Simulation summary

At the r2SCAN+rVV10 level, cubic Bi2Sn2O7 (110)/cubic BeSe (110) shows a work of interfacial separation of 0.99 J m⁻² and a shortest interfacial contact distance of 1.54 Å.
According to r2SCAN+rVV10, Pnma Sb2S3(100) on F-43m YNiBi(110) has a work of interfacial separation of 1.33 J m⁻², a shortest interfacial contact distance of 2.15 Å and an interface dipole potential of 1.05 eV.
At the r2SCAN+rVV10 level, Tl(0001) on B-ended AlB2(0001) (aluminium diboride structure) shows a work of separation (WoS) of 1.45 J m⁻², an effective work of adhesion min(W_sep, 2γ_metal) of 0.94 J m⁻², a Young contact angle θ_Y of 0 deg and an equilibrium interfacial distance d_0 of 2.54 Å.
At the r2SCAN+rVV10 level, tetragonal TaMoN (001)/tetragonal Fe2B (001) shows a work of interfacial separation of 2.50 J m⁻², a shortest interfacial contact distance of 1.51 Å and a contact potential of -2.26 eV.